Calculated properties

| formula | system | method | remark | result |
|---|---|---|---|---|
| Al at the coincidence interface between Rh(111) and bcc Ta(110) | one solute atom per 0.75 nm², matched at 6:5 surface cells, rotated by 19.5°, Ta strained by -0.4% and -2.4% | r²SCAN | not checked against measurements; an idealized interface, with no sites tried inside the Ta | minimum segregation energy over all sites, relative to a substitutional site in bulk Rh (negative if bound) -0.04 eV |
| fluorinated hexagonal wurtzite (P6_3mc) ZnO(10-10) with 11.9 F/nm² | ligand transfer F* + GaCl3 → Cl* + GaFCl2, which hands Cl to a top Zn atom (originally bonded to 4 F and 1 O), 1.34 nm² cell | rev-vdW-DF2//r2SCAN+rVV10 | not checked against measurements; the surface is metastable, as it has a lower form | E_ads of the reactant prior to reaction (more negative = stronger binding) -0.80 eV; E_rxn for the most stable form of the surface found, isolated reactants to isolated products -0.21 eV |
| single interstitial Al atom in a-Ta2O5 | charge +3, mean over cells | r²SCAN | a learned potential made the glass | Bader charge on the aluminum (Al) atom before migration 2.60 e; total magnetization at the starting point of the migration path 0 μB; nearest-neighbor distance of Al in the initial state of migration 1.76 Å; glass strain energy at the initial minimum of the migration path 5.23 eV |
| free-standing 1T-PtSe2 monolayer with Ti at the Pt site | - | rev-vdW-DF2 | a lower bound, as the guest's own compounds aren't counted; not checked against measurements | neutral defect formation energy under Pt-rich conditions, with μ_Ti referenced to hcp Ti -1.85 eV; neutral defect formation energy under Se-rich conditions, with μ_Ti referenced to hcp Ti -2.73 eV |